r²SCAN predicts that In2Mg (space group I4/mcm) has a ρ × λ parallel to the c axis of 8.912 10⁻¹⁶ Ω m². r²SCAN predicts that ZnLaSi (space group I-4m2, #119) (using the LaAuSi cell parameters) (remark: doubtful) has a ρ × λ parallel to the c axis of 18.04 10⁻¹⁶ Ω m². GGA-PBEsol predicts that PdMoZr4 (space group P4/mmm, #123) has a ρ × λ parallel to the c axis of 12.86 10⁻¹⁶ Ω m². r²SCAN gives ordered Si1.5Ge0.5C (space group I-4m2, #119) a ρ × λ parallel to the c axis of 127.2 10⁻¹⁶ Ω m². r²SCAN gives GaZrSc2N (space group P4/mmm, #123) a ρ × λ parallel to the c axis of 13.87 10⁻¹⁶ Ω m². r²SCAN predicts that Cd2SrBa2 (space group P-3m1, #164) (using the Ba2SrIn2 cell parameters) has a ρ × λ parallel to the c axis of 18.56 10⁻¹⁶ Ω m². GGA-PBEsol predicts that CuTiGe (space group P4/nmm, #129) (using the ZrCuGe cell parameters) has a ρ × λ parallel to the c axis of 13.26 10⁻¹⁶ Ω m². GGA-PBEsol predicts that PdPtTe4 (space group P-3m1, #164) has a ρ × λ parallel to the c axis of 14.71 10⁻¹⁶ Ω m², a ν_VRH of 0.285, a longitudinal wave velocity of the polycrystalline aggregate of 3.450 km s⁻¹, a transverse wave speed cT in a polycrystalline solid of 1.893 km s⁻¹ and a ΘD (elastic) of 217.5 K. r²SCAN predicts that Nb2TiCN2 (space group I4/mmm, #139) has a ρ × λ parallel to the c axis of 54.93 10⁻¹⁶ Ω m². r²SCAN gives Mo2HfCN2 (space group I4mm, #107) a ρ × λ parallel to the c axis of 137.4 10⁻¹⁶ Ω m². r²SCAN predicts that SnHf2Sb3 (space group P-4m2, #115) has a ρ × λ parallel to the c axis of 51.50 10⁻¹⁶ Ω m². r²SCAN predicts that gallium monoarsenide (space group P6_3/mmc, #194) has a ρ × λ parallel to the c axis of 11.41 10⁻¹⁶ Ω m². GGA-PBEsol gives NiAgTe (space group P4/nmm) (on the lattice of NiCuTe) a ρ × λ parallel to the c axis of 14.64 10⁻¹⁶ Ω m². r²SCAN predicts that NbHfY2Si2 (space group P-4m2, #115) (using the Y2TaNbSi2 cell parameters) has a ρ × λ parallel to the c axis of 35.88 10⁻¹⁶ Ω m². r²SCAN gives LaY4 (space group I4/m) a ρ × λ parallel to the c axis of 11.91 10⁻¹⁶ Ω m². r²SCAN predicts that TaVB4 (space group P6/mmm) has a ρ × λ parallel to the c axis of 8.031 10⁻¹⁶ Ω m². LDA predicts that AlMgB4 (space group P6/mmm, #191) (1/1 superlattice) has a ρ × λ parallel to the c axis of 16.30 10⁻¹⁶ Ω m². r²SCAN gives Zn2NiSc3 (space group P4/mmm, #123) a ρ × λ parallel to the c axis of 11.18 10⁻¹⁶ Ω m². GGA-PBEsol predicts that Cu3Ba (space group R-3m, #166) (using the BaPt3 cell parameters) has a ρ × λ parallel to the c axis of 34.27 10⁻¹⁶ Ω m². r²SCAN gives Ga2LuGe2 (space group I4/mmm, #139) a ρ × λ parallel to the c axis of 30.95 10⁻¹⁶ Ω m². GGA-PBEsol gives SnCd4Sb (space group P4/mmm, #123) a ρ × λ parallel to the c axis of 11.11 10⁻¹⁶ Ω m². GGA-PBEsol predicts that NiIrSrP2 (space group I-4m2, #119) (using the CaIrNiP2 cell parameters) has a ρ × λ parallel to the c axis of 11.80 10⁻¹⁶ Ω m². r²SCAN predicts that CuRu2 (space group P6_3/mmc, #194) has a ρ × λ parallel to the c axis of 8.154 10⁻¹⁶ Ω m². r²SCAN predicts that AgPdSn (space group R-3m) has a ρ × λ parallel to the c axis of 20.26 10⁻¹⁶ Ω m². r²SCAN gives NbW2Ta2 (space group I4mm, #107) a ρ × λ parallel to the c axis of 8.871 10⁻¹⁶ Ω m². r²SCAN gives ZrRuZn2 (space group P4/mmm) (on the lattice of ZrRuAu2) a ρ × λ parallel to the c axis of 13.14 10⁻¹⁶ Ω m². AM05 predicts that Al2CuRu (space group R3m, #160) has a ρ × λ parallel to the c axis of 8.159 10⁻¹⁶ Ω m². GGA-PBEsol predicts that Ti2Si (space group P4/nmm) has a ρ × λ parallel to the c axis of 16.70 10⁻¹⁶ Ω m². r²SCAN predicts that MgYB4 (space group P6/mmm, #191) (1/1 superlattice) has a ρ × λ parallel to the c axis of 25.63 10⁻¹⁶ Ω m². GGA-PBEsol gives NbZr2CN2 (space group I4mm) (on the lattice of HfZr2CN2) a ρ × λ parallel to the c axis of 22.61 10⁻¹⁶ Ω m². r²SCAN predicts that tantalum disilicide (space group P4/nmm, #129) has a ρ × λ parallel to the c axis of 26.62 10⁻¹⁶ Ω m². r²SCAN gives RhCaP (space group P-6m2, #187) a ρ × λ parallel to the c axis of 33.72 10⁻¹⁶ Ω m².